DFT results

r²SCAN run on ScFe4Zn8 intermetallic [I4/mmm] finished: permittivity at 633 nm (ε1) = 4.6, permittivity at 633 nm (ε2) = 21